When the ligand transfer F* + GeCl4 → Cl* + GeFCl3, which hands Cl to a top Zn atom (originally bonded to 5 F) on ZnF2(110) (1.65 nm² cell) is calculated with ωB97M-V//r²SCAN+rVV10 (remark: r2SCAN+rVV10 missed its lab check on barriers; a more strongly bound state lies off this path), the overall energy barrier, desorption included (largest energy rise from any state to any later state) is 0.78 eV. We ran G0W0@ωB97X-D3(BJ)//ωB97X-D3(BJ) on gaseous GeMe2I2 (name: diiododimethylgermane) and found that its EB of occupied level 7 (numbered from the HOMO, degenerate levels grouped) is 14.7 eV, its EB of occupied level 8 (numbered from the HOMO, degenerate levels grouped) is 15.1 eV and its EB of occupied level 9 (numbered from the HOMO, degenerate levels grouped) is 16.5 eV. When In-for-S substitution in a freestanding 1T-phase SnS2 monolayer is calculated with dielectric-dependent range-separated hybrid r²SCAN (remark: a further charge may be stable), the most stable charge state for EF at midgap is 1 e, the most positive stable charge state is 1 e and the q_min (stable charge states) is -1 e. We ran r²SCAN ΔSCF on r²SCAN+rVV10 geometries on a surface Hf atom (bonded to 5 O and F, and to F of the adsorbate; 3.3 Å below the adsorbate-free surface's top heavy atom) beside intact adsorbed SiF4 on amorphous HfO2 surface at a coverage of 6.7 F atoms per nm² (at a coverage of 0.84/nm²) (remark: its lab check passed, but had no case like this; one small patch, and a learned potential made the glass; the surface is metastable, as it has a lower form; a bond of the surface opens; less sure for a transition metal in a compound) and found that its Hf 4f7/2 CLS relative to the substrate component is 0.64 eV, its initial-state Hf 4f7/2 chemical shift referenced to the substrate signal is 0.48 eV and its final-state relaxation term in BE(Hf 4f7/2) − BE(substrate Hf 4f7/2) is 0.16 eV. When the aqueous cleavage of the Si-N bond of Si(NH2)2(OH)-N(SiH3)2 (a cluster model of silicon nitride) by HF2⁻ with NH4⁺ (3 further explicit waters, etchant at 1 mol/L, its parts already together, associative path) is calculated with ωB97M-V/SMD//B3LYP-D4 (remark: this method missed its lab check), the ΔG(INT3, adduct) vs. separated reactants at 25 °C is -66.8 kJ/mol, the G_rel of the 4th TS (H transfer, 25 °C, zero at separated reactants) is -5.7 kJ/mol, the ΔG(INT4) vs. separated reactants (adduct, 25 °C) is -13.4 kJ/mol, the Gibbs free energy of TS5 (H transfer) relative to the separated reactants at 25 °C is 14.3 kJ/mol, the G(fifth intermediate, adduct) − G(separated reactants) at 25 °C is -4.7 kJ/mol and the ΔG‡ of the Si-N bond-breaking transition state TS6 with respect to the separated reactants at 25 °C is 7.5 kJ/mol. When B on Ge's site next to P on Ge's site in diamond-cubic Ge (Fd-3m) (at the measured lattice, charge 0, C3v symmetry, local vibrational mode: the 2nd highest of 4, mainly a stretch of P-B) is calculated with DFT (r2SCAN), the harmonic frequency is 501 cm⁻¹, the vibrational wavenumber in the harmonic approximation using a cell with 64 sites and a single k point is 490 cm⁻¹ and the harmonic LVM frequency for ¹⁰B instead of ¹¹B at the defect B site is 522 cm⁻¹. We ran r²SCAN+rVV10 on wurtzite AlN with Zr on 6.25% of the cation sites and compensating vacancies on 2.08% of the cation sites ((0001) film at +2% biaxial strain, one quasi-random Al44Zr3N48 cell, uniform polarization reversal through the layered hexagonal structure) (remark: not checked against measurements) and found that its switching barrier Eb is 201.2 meV per formula unit, its energy of the switched state relative to the initial state, with the dopant sites unchanged is 0.1 meV per formula unit and its half of the polarisation reversal 2P_s along the c-axis is 115.3 μC/cm². We ran DFT (r2SCAN) on Al-doped MgZnO2 (Pmc2₁) with 3.12% of the Zn sites replaced by Al (6.6×10²⁰ cm⁻³) (chemically ordered alloy, periodic neutral impurities, r2SCAN lattice of the undoped host, spin-orbit coupling neglected) (remark: not checked against measurements) and found that its ratio of free-electron concentration to dopant concentration is 1.